Within r2SCAN+rVV10, the reaction Si-Si + H2O → Si-OH + H-Si of one molecule with one Si-Si bond in a-SiC:H with 42 at.% H (modeled as Si40C44H60) (for cleavage of one 2.4 Å bond chosen for its low TS energy, with attack on Si bound to 3 C and 1 Si, the leaving-group Si joined to 3 C and 1 Si at 96°, 101° and 118° to the cleaved bond) (remark: the glass is a bond-switching model; other bonds change too) is found to have a ZPE correction to the TS energy (relative to the gas-phase molecule and the empty glass) of -0.06 eV.
Within optB88-vdW//rev-vdW-DF2, Ta(N(CH3)2)3 adsorbed on N-terminated ε-TaN(10-11) (remark: the same calculation in rev-vdW-DF2 missed its lab check) is found to have an E_form using solid Ta and CH4, NH3 and H2 gases as references of 1.26 eV.